DFT results

A (001) film of NiAu$_2$ (thickness ~13 Å, Cu replacing the outermost Au atoms) was studied in HSE, where its theoretical band gap equals 0.0 eV.
Within HSE, the (010) surface plane of Y$_2$PtGa$_2$ [C2/m, No. 12] (film 4.3 angstroms in thickness) (remark: doubtful: it includes the strain energy of another functional's geometry) is found to have a surface energy of 1.5 J/m2.
The (100) surface plane of EuC$_2$ [I4/mmm, No. 139] (film 5.7 angstroms in thickness) was studied in GGA-PBEsol, where its surface energy equals 1.2 J/m2.
Ca$_5$Al$_4$ [C2/m, No. 12] was studied in DFT-LDA, where its density of states within about 0.4 eV of the Fermi level equals 0.757 states/eV per atom.